DFT results

Within harmonic transition-state theory on optB88-vdW//rev-vdW-DF2, the reaction CCHCHCHCCC* → CCHCHCHC* + C2* on Al/Ni-terminated NiAl(110) (remark: the same calculation in rev-vdW-DF2 missed its lab check on barriers) is found to have a log10 of the forward rate constant in s⁻¹ (200 °C) of 2.6, a log10 of the forward rate constant in s⁻¹ (300 °C) of 4.4, a log10 of the forward rate constant in s⁻¹ (400 °C) of 5.7 and a log10 of the backward rate constant in s⁻¹ (300 °C, per site at unit coverages) of 2.6.
Within harmonic transition-state theory on RPBE//rev-vdW-DF2, the cleavage of cyclo[CH(SiCl₃)CHCHCHCH]* into C5H5* and SiCl₃* on the Si-terminated (021) facet of C49-phase TiSi₂ (cell edges a < c < b) (remark: a much lower path may exist; DFT didn't follow the whole path; the reactant is unbound in this method, so this means little) is found to have a log10 of the forward rate constant in s⁻¹ (200 °C) of -2.7, a log10 of the forward rate constant in s⁻¹ (300 °C) of 0.2 and a log10 of the forward rate constant in s⁻¹ (400 °C) of 2.2.
the surface reaction cyclo[CH(CH₂CH₃)CH₂CH₂CH₂CH₂CH₂](ads) → cyclo[C(CH₂CH₃)CH₂CH₂CH₂CH₂CH₂](ads) + H(ads) on Mo(321) was studied in harmonic transition-state theory on r2SCAN+rVV10//rev-vdW-DF2 (remark: the same calculation in rev-vdW-DF2 missed its lab check on barriers), where its log10 of the forward rate constant in s⁻¹ (200 °C) equals 5.8, its log10 of the forward rate constant in s⁻¹ (300 °C) equals 7.0, its log10 of the forward rate constant in s⁻¹ (400 °C) equals 7.9, its log10 of the backward rate constant in s⁻¹ (300 °C, per site at unit coverages) equals 0.7 and its log10 of the reaction probability per collision from the gas (300 °C) equals -0.2.
the dissociation step *Al(CH₃)₂F → *Al(CH₃)F + *CH₃ on the (111) facet of Rh was studied in harmonic transition-state theory on optB88-vdW//rev-vdW-DF2 (remark: the same calculation in rev-vdW-DF2 missed its lab check on barriers), where its log10 of the forward rate constant in s⁻¹ (200 °C) equals 12.0, its log10 of the forward rate constant in s⁻¹ (300 °C) equals 12.1, its log10 of the forward rate constant in s⁻¹ (400 °C) equals 12.1, its log10 of the backward rate constant in s⁻¹ (300 °C, per site at unit coverages) equals 11.0 and its log10 of the reaction probability per collision from the gas (300 °C) equals 0.0.